Calculated properties

Calculations on K4PtNiH4 (space group P4/mmm) (-1% uniaxial strain along [110]) with GGA-PBEsol (remark: without LO-TO splitting) yield a highest phonon wavenumber at q = 0 (without LO–TO splitting) of 1987 cm-1.

Calculations on Rb2TeO3 (space group C2/m) (biaxial ε_∥ = -1%, (010) plane) with GGA-PBEsol yield a lattice parameter a of 11.51 Å, a lattice parameter b of 6.486 Å, a length of lattice vector c of 7.380 Å, a ρ of 4.203 g/cc, an average nearest-neighbor distance of 2.208 Å and a min. O–1NN distance of 1.867 Å.

With GGA-PBEsol, we obtain for MgAlSe2I (space group P2/m) (sheared by +3.6% between the [001] and [010] axes) an energy relative to the unstrained structure of 1.247 meV/atom and a shear stress of 0.414 GPa.

Calculations on vacancy-ordered double perovskite Cs2WCl6 with PW91 yield a formation enthalpy of -1.45 eV atom⁻¹. In experiments on it, the formation enthalpy is -1446 kJ/mol (298 K, combustion calorimetry).